Simulation summary

Task: estimate the r2SCAN+rVV10 result for rhombohedral Ti₉GeTe₁₇ (space group R3m, rhombohedral).
Answer: cell parameter a 11.33 Å and c-axis length 19.56 Å

Task: estimate the DFT-r2SCAN result for CuIn2Te4 (space group P-42m).
Answer: cell parameter a 6.074 Å, c-axis length 6.302 Å, volumetric mass density 5.740 g/cm^3, mean NN distance 2.651 Å and avg. distance from In to its 4 NNs 2.804 Å

Q: What does DFT-r2SCAN give for In substituting for Si in Bi2Si2O7 (space group C2/m) (1 in 6)?
A: The cell parameter a is 7.149 Å, the lattice parameter b is 9.248 Å, the c-axis length is 4.842 Å, the ⟨dNN⟩ (dopant site, 4-fold coordination) is 2.013 Å and the change in cell volume per atom is 3.027 %.

Task: estimate the DFT-r2SCAN result for rhombohedral SnCdAsSb (space group R3m, rhombohedral).
Answer: cell parameter a 4.477 Å and c-axis length 21.90 Å

Task: estimate the DFT-PBEsol result for a thin (110)-oriented layer of Cu₂PdPt (with a thickness of about 8 Å).
Answer: cell parameter a 4.199 Å, lattice parameter b 5.938 Å, mean NN distance 2.548 Å and separation of the outermost nuclei along the surface normal 6.404 Å

Q: What does DFT-r2SCAN give for Re substituting for Mo in TiWMo2Co12 (space group P-6m2) (1 in 6)?
A: The cell parameter a is 5.045 Å, the c-axis length is 8.088 Å, the ⟨dNN⟩ (dopant site, 12-fold coordination) is 2.507 Å and the change in cell volume per atom is -0.150 %.

Q: What does DFT-r2SCAN give for Co substituting for V in VRh (space group P4/mmm) (1 in 16)?
A: The cell parameter a is 2.714 Å, the c-axis length is 3.624 Å, the ⟨dNN⟩ (dopant site, 12-fold coordination) is 2.623 Å and the change in cell volume per atom is -0.362 %.

Q: What does DFT-r2SCAN give for a Mn_Sn center in NaCl-type tin monotelluride (1 of 16 replaced)?
A: The cell parameter a is 6.339 Å, the ⟨dNN⟩ (dopant site, 6-fold coordination) is 3.025 Å and the change in cell volume per atom is -1.475 %.

Q: What does DFT-r2SCAN give for rhombohedral Mo₄V₃ (space group R3̄, rhombohedral)?
A: The cell parameter a is 11.49 Å and the c-axis length is 5.323 Å.

Task: estimate the DFT-r2SCAN result for a Ti_Nb center (next to 3 S and 3 Se) in trigonal Nb₂Li₂Se₃S (space group P3m1, trigonal) (1 of 8 replaced).
Answer: cell parameter a 3.493 Å, c-axis length 13.34 Å, ⟨dNN⟩ (dopant site, 6-fold coordination) 2.543 Å and change in cell volume per atom 0.028 %

Task: estimate the DFT-r2SCAN result for ScCo2C (space group P6222).
Answer: cell parameter a 4.699 Å and c-axis length 7.035 Å

Task: estimate the DFT-r2SCAN result for tetragonal Ni₄Pd₃Fe (space group I4/mmm, tetragonal).
Answer: cell parameter a 3.728 Å, c-axis length 14.38 Å, volumetric mass density 10.13 g/cm^3, mean NN distance 2.565 Å and avg. distance from Fe to its 12 NNs 2.580 Å

Q: What does DFT-HSE06 give for a Te_S center (site 2 of 8) in triclinic Ga₂Zn₃CdAg₂S₈ (space group P1, triclinic) (1 of 16 replaced)?
A: The cell parameter a is 6.501 Å, the lattice parameter b is 6.779 Å, the c-axis length is 7.998 Å, the ⟨dNN⟩ (dopant site, 4-fold coordination) is 2.631 Å and the change in cell volume per atom is 2.305 %.

Task: estimate the DFT-r2SCAN result for orthorhombic Ta₂HfC₂ (space group Immm, orthorhombic).
Answer: cell parameter a 3.212 Å, lattice parameter b 4.336 Å and c-axis length 9.825 Å

Q: What does DFT-r2SCAN give for Mn substituting for Zr (8-fold site) in Zr3GeO8 (space group I-42m) (1 in 6)?
A: The cell parameter a is 4.993 Å, the c-axis length is 10.44 Å, the ⟨dNN⟩ (dopant site, 8-fold coordination) is 2.183 Å and the change in cell volume per atom is -1.551 %.

Task: estimate the DFT-r2SCAN result for tetragonal GaHg₂AgSe₄ (space group I4̄2m, tetragonal).
Answer: cell parameter a 6.097 Å and c-axis length 11.72 Å